Calculated properties

Pd2Al [C2/m]
functional: r2SCAN+SOC
formation energy: -0.8 eV per atom

C<sub>12</sub>H<sub>10</sub>Cl<sub>2</sub>ZnN<sub>2</sub>O<sub>4</sub> [P-1, #2]
functional: r2SCAN+D3(BJ)
calculated minimum direct energy gap: 2.943 eV

InGa<sub>2</sub>Al<sub>3</sub>As<sub>6</sub> [P3m1, #156], +1.6% uniaxial strain along [11-20], other dimensions held
functional: DFT-r2SCAN
harmonic mean of the directional hole effective masses: 0.254 m0
elastic strain energy: 2.329 meV/atom
uniaxial stress (tension positive): 2.009 GPa

Pd<sub>2</sub>NiGa [P4/mmm, #123]
functional: WC
average volume per atom: 13 Å^3/atom

Zr<sub>4</sub>S<sub>2</sub>Se<sub>5</sub>Te [P3m1, #156], -1% biaxial strain in the (0001) plane
functional: rev-vdW-DF2
average volume per atom: 25 Å^3/atom

ordered PbS<sub>0.25</sub>Te<sub>0.75</sub> [R-3m, #166], +3% biaxial strain in the (0001) plane
functional: DFT-PBEsol
average volume per atom: 32 Å^3/atom

MgPt4Zn3 [I4/mmm]
functional: DFT-PBEsol
electronic DOS in a window of about ±0.2 eV centered on the Fermi energy: 0.227 states/eV per atom

CuAlOSe [P4/nmm, #129], at 2 GPa
functional: rev-vdW-DF2
average volume per atom: 13 Å^3/atom

CuScSe<sub>2</sub> [P3m1, #156]
functional: DFT (LDA)
harmonic mean of the directional hole effective masses: 0.272 m0

MgPd<sub>5</sub>Al<sub>4</sub> [P4/mmm, #123]
functional: PET-OMAD-S (machine-learned potential)
average volume per atom: 14 Å^3/atom

BeCu3Te4 [P-43m]
functional: HSE03+SOC
remark: without LO-TO splitting
maximum zone-center phonon frequency (no LO-TO splitting): 463 cm⁻¹

MgTiF<sub>6</sub> [P-31c, #163]
functional: PET-MAD-S 1.6 (machine-learned potential)
average volume per atom: 12 Å^3/atom

Na<sub>5</sub>AgAs<sub>2</sub>S<sub>8</sub> [Pm, #6], +1.5% uniaxial strain along [010]
functional: DFT-PBEsol
electron effective mass: 0.38 m0

Ta [Im-3m, #229], -0.5% biaxial strain in the (111) plane
functional: PET-MAD-S 1.6 (machine-learned potential)
elastic strain energy: 0.546 meV/atom
mean in-plane stress (negative in compression): -0.976 GPa

K<sub>2</sub>LiCuPbO<sub>4</sub> [Cm, #8]
functional: DFT-PBEsol
formation energy: -1.2 eV per atom

Ni<sub>3</sub>Ag<sub>2</sub>In [C2, #5], at 20 GPa
functional: OFR2
electronic DOS in a window of about ±0.2 eV centered on the Fermi energy: 0.687 states/eV per atom

SrTa<sub>2</sub>O<sub>6</sub> [P4/mmm, #123]
functional: DFT-HSE06
calculated bandgap: 3.6 eV
experiment: SrTa2O6 (phase not stated): band gap 4.4 eV (powder)

Mn<sub>3</sub>Co<sub>2</sub>PtIr<sub>2</sub> [Fmm2, #42]
functional: DFT-r2SCAN
remark: not the ground state; doubtful: the cells may be in different spin or electronic states, so their differences needn't come from the stated change
average volume per atom: 14 Å^3/atom

Sr2In6Ga [P-3m1]
functional: DFT (LDA)
formation energy: -0.4 eV per atom

SbNS2F6 [C2/m]
functional: HSE06+D3
calculated minimum direct energy gap: 3.637 eV

Cr<sub>4</sub>Mg<sub>2</sub>CAs [P-3m1, #164]
functional: DFT-r2SCAN
remark: doubtful
G<sub>VRH</sub>: 28.04 GPa
E<sub>Hill</sub>: 75.20 GPa
stiffness matrix element C11: 124.0 GPa
stiffness matrix element C12: 75.10 GPa
stiffness matrix element C13: 37.85 GPa
stiffness matrix element C33: 158.6 GPa

MgV<sub>2</sub>O<sub>5</sub> [Cmcm, #63]
functional: DFT-PBEsol
remark: doubtful
harmonic mean of the directional hole effective masses: 4.789 m0

TaIrCuIn [F-43m, #216]
functional: optPBE-vdW
average volume per atom: 16 Å^3/atom

CrIr<sub>3</sub> [Pm-3m, #221], +1.5% uniaxial strain along [111]
functional: WC
electronic DOS in a window of about ±0.2 eV centered on the Fermi energy: 0.739 states/eV per atom
mean carrier speed at the Fermi energy: 5.591 10⁵ m/s
spin polarization near the Fermi level: 40.45 %
highest spin moment of any atom: 1.671 μB